Q: What does anisotropic Eliashberg theory in r2SCAN give for α-ZrSi (space group Pnma)?
A: The superconducting temperature by anisotropic Eliashberg theory in r2SCAN, with any correction for spin-orbit coupling is 0.0 K.

Task: estimate the anisotropic Eliashberg theory in r2SCAN result for Sc3Zr3N4 (space group C2/m).
Answer: superconducting temperature by anisotropic Eliashberg theory in r2SCAN, with any correction for spin-orbit coupling 1.8 K

Q: What does anisotropic Eliashberg theory in r2SCAN give for Nb₂S (space group P4/nmm, tetragonal) (spin-orbit: if heavy)?
A: The superconducting temperature by anisotropic Eliashberg theory in r2SCAN, with any correction for spin-orbit coupling is 11.0 K.

Q: What does anisotropic Eliashberg theory in r2SCAN give for MnP-type MoAs (space group Pnma, orthorhombic)?
A: The superconducting temperature by anisotropic Eliashberg theory in r2SCAN, with any correction for spin-orbit coupling is 1.5 K.